Simulation summary

r²SCAN+D4 run on Bi3Al2Te3Br9 (Cm), orbitals: Al Bi Br Te finished: share of Bi p at the bottom of a free layer's empty states = 68 %, share of Br s at the bottom of a free layer's empty states = 3 %, share of Br p at the bottom of a free layer's empty states = 6 %, share of Te s at the bottom of a free layer's empty states = 9 %, share of Te p at the bottom of a free layer's empty states = 9 %